| Formula | System | Functional | Result |
|---|---|---|---|
| TS for the abstraction SnCl₄ + CH₃ → SnCl₃ + CH₃Cl in the gas phase | via the spin-doublet route | ωB97X-D3(BJ) | magnitude of ν_imag 496 cm-1; total Hirshfeld charge of the reactant 1 fragment -0.12 e; spin density summed over the first reactant's atoms 0.47 |
| transition state of the gas-phase ligand exchange InCp + Al(CH3)3 → In(CH3) + Al(CH3)2Cp | singlet PES | ωB97X-D3(BJ) | magnitude of ν_imag 42 cm-1; total Hirshfeld charge of the reactant 1 fragment 0.19 e |
| transition state of the gas-phase reaction Ru(cyclo[CHCHCHCHN])(EtCp) + Si(NH2)4 → Ru(EtCp)(NH2) + Si(NH2)3(cyclo[NCHCHCHCH]) | singlet path, step 1 of 2; second reactant: a molecular model of an amino group; surface modeled: silicon nitride | ωB97X-D3(BJ) | magnitude of ν_imag 142 cm-1; total Hirshfeld charge of the reactant 1 fragment -0.02 e |
| Rh(CH₂CHCH₂)₃ + SiH₄ → Rh(CH₂CHCH₂)₂(SiH₃) + CH₃CHCH₂ silylation transition state in the gas phase | singlet PES | ωB97X-D3(BJ) | magnitude of ν_imag 736 cm-1; length of the additional Rh-H bond between the two reactants 1.58 Å; Mayer bond index of the additional Rh–H bond joining the two reactants 0.53; total Hirshfeld charge of the reactant 1 fragment 0.11 e |
| transition state of the gas-phase abstraction Ru(cymene)(chd) + H → Ru(cyclo[C(CH(CH3)2)CHCHC(CH2)CHCH])(chd) + H2 | doublet path; chd: 1,3-cyclohexadiene, cymene: p-cymene | ωB97X-D3(BJ) | magnitude of ν_imag 1512 cm-1; total Hirshfeld charge of the reactant 1 fragment 0.04 e; spin density summed over the first reactant's atoms 0.54 |
| the transition state of the gas-phase abstraction Cu(acac)2 + OH → Cu(CH3C(O)CHC(CH2)O)(acac) + H2O | triplet path; acac: acetylacetonate | ωB97X-D3(BJ) | magnitude of ν_imag 1431 cm-1; length of the additional C-O bond between the two reactants 2.48 Å; Mayer bond index of the additional C–O bond joining the two reactants 0.14; total Hirshfeld charge of the reactant 1 fragment 0.11 e; spin density summed over the first reactant's atoms 1.40 |
| transition state of the gas-phase oxygen transfer CoCp(CO) + N2O → CoOCp(CO) + N2 | S = 1 pathway, step 1 of 2 | ωB97X-D3(BJ) | magnitude of ν_imag 298 cm-1; Co–N bond length for the shorter additional bond between the two reactants 2.22 Å; Co–N Mayer bond order (shorter extra bond linking the reactants) 0.39; d(Co–N) of the longer extra bond linking the two reactants 2.41 Å; Mayer bond order of the longer additional Co-N bond between the two reactants 0.13; total Hirshfeld charge of the reactant 1 fragment 0.34 e |
| RhCl(CO)₂ + Si₂Cl₆ → Rh(SiCl₃)(CO)₂ + SiCl₄ silylation transition state in the gas phase | step 2 of the 2-step path with 2S+1 = 1 | ωB97X-D3(BJ) | magnitude of ν_imag 67 cm-1; length of the additional Rh-Si bond between the two reactants 2.67 Å; Mayer bond index of the additional Rh–Si bond joining the two reactants 0.37; total Hirshfeld charge of the reactant 1 fragment 0.16 e |